First-principles data

Nd5Cu5O13 (P2/m)
functional: hybrid DFT (HSE06)
remark: 4f moments left out
sizes of the largest moments within atomic spheres (Cu): 0.88 μB

SrSnOSe (Pnma)
functional: r2SCAN+rVV10
electron mass (along b): 0.30 m_e
electron mass (along a): 1.4 m_e
electron mass (along c): 1.5 m_e

V4MoFe3 (Pmmm)
functional: DFT (r2SCAN)
remark: metallic, and in good metals electrons carry most of the heat
bulk over shear modulus: 1.53
longitudinal sound speed: 5.85 km/s
transverse sound speed: 3.46 km/s
mean sound speed: 3.83 km/s
Debye temperature: 483 K
minimum lattice thermal conductivity: 1.3 W/(m K)

Ba2SrS3 (Immm)
functional: r2SCAN+rVV10
gap slope with pressure: -35.0 meV/GPa
calculated gap slope with log volume: 1.70 eV
calculated least direct gap slope with log volume: 2.33 eV
hydrostatic bulk modulus: 48.5 GPa

Sc3Zn3Ga2 (Cmcm)
functional: DFT (r2SCAN)
mean Bader basin volume (Sc): 12.5 Å³
mean Bader basin volume (Zn): 20.7 Å³
mean Bader basin volume (Ga): 22.1 Å³

KPb2YBr8 (P2/m)
functional: r2SCAN+rVV10
electron mass (along b): 0.37 m_e
electron mass (along c): 0.96 m_e
electron mass (along a): 2.5 m_e

MnBPO4(OH)2 (P3121)
functional: r2SCAN+U
formation energy: -2.1 eV/atom

Ta2Ga3Al (C2/m)
functional: DFT (r2SCAN)
calculated band gap with spin-orbit coupling: 0.00 eV

Ba3LaScS6 (R-3c)
functional: r2SCAN+rVV10
elastic constant (C11): 88.9 GPa
elastic constant (C12): 33.2 GPa
elastic constant (C13): 29.8 GPa
elastic constant (C33): 129 GPa
elastic constant (C44): 33.8 GPa
elastic constant (C14): 2.9 GPa

Ba2Au3AlGe4 (P-4m2)
functional: DFT (r2SCAN)
quadrupole coupling size (Al): 5.65 MHz
highest NQR line (Al): 1.70 MHz

Ti4IrIn (C2/m)
functional: DFT (r2SCAN)
elastic constant (C11): 227 GPa
elastic constant (C12): 118 GPa
elastic constant (C13): 97.8 GPa
elastic constant (C22): 216 GPa
elastic constant (C23): 116 GPa
elastic constant (C33): 213 GPa

C9H11NO5 (P21)
functional: r2SCAN+rVV10
mean Bader basin volume (C): 6.9 Å³
mean Bader basin volume (H): 6.2 Å³
mean Bader basin volume (O): 15.5 Å³
mean Bader basin volume (N): 10.8 Å³